First-principles data

OFR2 gives KTlCdSnS4 (space group I222) a volume of 24.8 Å³/atom.